Simulation summary

layered hexagonal (held flat) GaN with Sb on 16.7% of the cation sites, stress-free, one quasi-random Ga40Sb8N48 cell
functional: PBEsol
remark: not checked against measurements
a-axis lattice constant: 3.290 Å
c lattice parameter: 5.410 Å

SrZrO3 perovskite with 2 Bi on Sr sites and 1 strontium vacancy per 8 f.u., unstressed, most stable arrangement identified, Pm space group, pseudo-cubic notation with a ≤ b ≤ c
functional: r2SCAN+rVV10
remark: not checked against measurements
a-axis lattice constant: 4.086 Å
lattice parameter b: 4.088 Å
unit cell parameter c: 4.112 Å
cell volume divided by the number of formula units: 68.68 Å³
average cation–anion–cation bond angle between linked octahedra: 154.4 °
largest departure of a unit-cell angle from 90°: 0.2 °

Al0.75Sc0.25N:Ca,Si (4.17 and 4.17 cat%, respectively), layered hexagonal structure with the layers fixed flat, no applied stress, one SQS realization with cell contents Al32Sc12Si2Ca2N48
functional: LDA
remark: not checked against measurements
a-axis lattice constant: 3.399 Å
c lattice parameter: 4.216 Å

rutile TiO2 with 1 Er for Ti and 1 F for O in 16 formula units, lowest arrangement found, stress-free, space group Cm, the ideal rutile cell's axes a ≤ b
functional: LDA
remark: not checked against measurements; the rutile cell can't hold a distortion that may lower it
a-axis lattice constant: 4.575 Å
lattice parameter b: 4.575 Å
unit cell parameter c: 2.953 Å
cell volume divided by the number of formula units: 30.90 Å³
largest departure of a unit-cell angle from 90°: 0.1 °

GaN:Mg,Hf (16.7 and 16.7 cat%, respectively), layered hexagonal structure with the layers fixed flat, on a wurtzite-phase (0001) template at -2% epitaxial strain, single quasirandom Ga32Mg8Hf8N48 supercell
functional: LDA
remark: not checked against measurements
a-axis lattice constant: 3.187 Å
c lattice parameter: 5.051 Å

rock salt AlN with C on 4.17% of the anion sites and O on 4.17% of the anion sites, stress-free, Al48C2N44O2 cell
functional: LDA
remark: not checked against measurements
a-axis lattice constant: 4.021 Å

rutile TiO2 codoped with 3 Sb_Ti and 1 Li_Ti per 16 f.u., most stable ordering identified (C2), optimized at zero stress, undistorted rutile axes labeled so that a ≤ b
functional: PBEsol
remark: not checked against measurements; the rutile cell can't hold a distortion that may lower it; its symmetry isn't settled
a-axis lattice constant: 4.623 Å
lattice parameter b: 4.626 Å
unit cell parameter c: 2.983 Å
cell volume divided by the number of formula units: 31.89 Å³
largest departure of a unit-cell angle from 90°: 0.4 °

sphalerite-type GaN with Li and Nb occupying 16.7% and 16.7% of the cation sublattice, respectively, no applied stress, one SQS realization with cell contents Ga32Li8Nb8N48
functional: PBEsol
remark: not checked against measurements
a-axis lattice constant: 4.561 Å

sphalerite-type ZnO with Li and In occupying 16.7% and 16.7% of the cation sublattice, respectively, no applied stress, one SQS realization with cell contents Zn32Li8In8O48
functional: LDA
remark: not checked against measurements
a-axis lattice constant: 4.533 Å

perovskite BaZrO3 with 1 Al and 1 Nb both substituting for Zr per 8 formula units, lowest arrangement found, stress-free, space group Pm-3m, pseudocubic axes a ≤ b ≤ c
functional: r2SCAN+rVV10
remark: not checked against measurements
a-axis lattice constant: 4.145 Å
lattice parameter b: 4.145 Å
unit cell parameter c: 4.145 Å
cell volume divided by the number of formula units: 71.19 Å³
average cation–anion–cation bond angle between linked octahedra: 180.0 °

Zn0.67Mg0.33O in the zinc blende structure with Se on 8.33% of anion sites, no applied stress, one SQS realization with cell contents Zn32Mg16O44Se4
functional: LDA
remark: not checked against measurements
a-axis lattice constant: 4.581 Å

rutile TiO2 with 2 Sc for Ti and 1 O vacancy in 8 formula units, lowest arrangement found, (110) film clamped to the lattice of RuO2, space group Imm2, the ideal rutile cell's axes a ≤ b
functional: r2SCAN+rVV10
remark: not checked against measurements; for one orientation of the dopants; the film keeps a shear from its dopants' order
a-axis lattice constant: 4.567 Å
lattice parameter b: 4.567 Å
unit cell parameter c: 3.108 Å